First-principles data

Q: What does LAK give for a neutral missing cadmium atom (v$_{\mathrm{Cd}}$) (site 2 of 3) in trigonal ordered Mg$_{0.25}$Cd$_{0.75}$Se [#156] (32-site supercell, all Δμ = 0 relative to the elemental phases) (remark: doubtful: it includes the strain energy of another functional's geometry)?
A: The defect formation enthalpy ΔH$_f$ is 3.95 eV.

When CdTe (P63mc) is measured, a = 4.57, c = 7.47 Å (wurtzite, 298 K).
Q: What does HSE06 hybrid DFT give for hexagonal CdTe?
A: The cell parameter a is 4.637 angstrom and the unit cell dimension c is 7.597 angstrom.

Task: estimate the DFT (PBEsol) result for a tetragonal RhIr$_4$Mo$_5$(110) slab [#123] (film thickness 3.9 Å).
Answer: electron work function 4.63 eV

Task: estimate the HSE06 hybrid DFT result for a neutral Zr-on-Na antisite in Na2ZrF6 [P-31m] (27-atom cell).
Answer: calculated largest gap near E$_F$ 6.587 eV, calculated E$_{LUMO}$ − E$_{HOMO}$ 0.000 eV, net spin magnetic moment per cell 3 Bohr magnetons and max. atomic spin moment m$_s$ 0.746 Bohr magnetons

Task: estimate the r²SCAN+D4 result for a rhombohedral ordered Ba$_{0.5}$Sr$_{0.5}$Te(11$\bar{2}$0) slab [#160] (film thickness 7.0 Å).
Answer: ionisation energy 4.16 eV

Q: What does HSE06 hybrid DFT give for a neutral aluminum-on-gallium antisite (Al$_{\mathrm{Ga}}$) (site 2 of 4) in triclinic ordered Ga$_{0.5}$Al$_{0.5}$P$_{0.875}$As$_{0.125}$ [#1] (32-atom host supercell)?
A: The calculated largest gap near E$_F$ is 2.218 eV and the calculated E$_{LUMO}$ − E$_{HOMO}$ is 2.218 eV.

Task: estimate the DFT-LDA result for V3CrAl5 [Imm2] (remark: doubtful: it includes the strain energy of another functional's geometry).
Answer: energy relative to the composition-weighted average of V$_4$Al$_5$ and Cr$_4$Al$_5$ in their I4/mmm forms 10.90 meV per atom

Task: estimate the r2SCAN meta-GGA result for a trigonal K$_2$FrH$_3$(11$\bar{2}$0) slab [#164] (film thickness 8.3 Å).
Answer: surface energy γ 0.25 J m⁻²

Task: estimate the rev-vdW-DF2 result for a substitutional nitrogen impurity at the selenium site (N$_{\mathrm{Se}}$) (site 3 of 3) in rhombohedral ordered MoSe$_{1.75}$S$_{0.25}$ [#160] (1 of 14 replaced).
Answer: calculated E$_{LUMO}$ − E$_{HOMO}$ 0.000 eV

Task: estimate the MACE-MPA-0 (machine-learned potential) result for a neutral missing titanium atom (v$_{\mathrm{Ti}}$) (next to 2 Ag, 7 Al, 3 Cu and 4 Ti) in orthorhombic Al$_4$Cu$_3$AgTi$_4$ [#38] (36-site supercell, all Δμ = 0 relative to the elemental phases).
Answer: defect formation enthalpy ΔH$_f$ 2.14 eV

Task: estimate the DFT-LDA result for monoclinic Na$_2$HOBr [#11] (remark: doubtful: it includes the strain energy of another functional's geometry).
Answer: formation enthalpy -1.66 eV atom⁻¹

Task: estimate the HSE06 hybrid DFT result for the (11-20) surface of MgCdZnSe3 [P3m1] (4.2 Å film).
Answer: ionisation energy 6.58 eV